formula & symmetry & case & method & result \\
\hline
NaAlSiO4 & No. 82 & constrained to the AgAlSiO4 lattice & HSEsol & calculated band-gap energy 6.7 eV \\
Mn2CoPt2Pd3 & Amm2 & at 20 GPa & PBEsol & volume 13 Å3/atom \\